Simulation summary

Q: What does r2SCAN+D3(BJ) give for SeO2Cl2 (Fdd2) (under 2 GPa)?
A: The d_max from Se to its first coordination shell is 1.604 Å and the volumetric strain is -11.52 %.